First-principles data

| Compound | System | Functional | Remark | O 1s BE shift (initial state only) vs. mean O BE of the defect-free film [eV] | Initial-state oxygen 1s core-electron binding energy minus that of the same atom without the defect [eV] |
|---|---|---|---|---|---|
| non-crystalline InGaZnO4 formed by cooling at 270 kelvin per picosecond | O atom (bonded to 2 Ga and 1 Zn; 3.31 Å from the defect) at interstitial H (charge -1; as H on metal; nearest metals Zn at 1.6 Å, Zn at 1.8 Å, In at 2.7 Å, Zn at 3.2 Å and Zn at 3.6 Å) | r2SCAN meta-GGA | not checked against measurements; a learned potential made the glass; the structure isn't a minimum in HSE06; usually not the lowest form at this charge; without the cell's charged background, about 0.2 eV higher per unit of positive charge; with the core hole its sign may differ | -0.56 | -0.17 |
| amorphous InGaZnO_x (In/Ga/Zn molar ratio 2/1/1) | O atom (bonded to 2 Ga and 1 Zn; to 1 In, 1 Ga and 1 Zn without the defect; 2.27 Å from the defect) at an O vacancy holding two H (charge +2; as one H on metal and a hydroxyl; the missing O was bonded to 1 In, 1 Ga and 2 Zn; nearest metals In at 1.8 Å, Zn at 2.0 Å, Zn at 2.2 Å, Ga at 2.4 Å and Zn at 3.6 Å) | r2SCAN meta-GGA | not checked against measurements; a learned potential made the glass; without the cell's charged background, about 0.2 eV higher per unit of positive charge; with the core hole its sign may differ | -0.07 | 0.05 |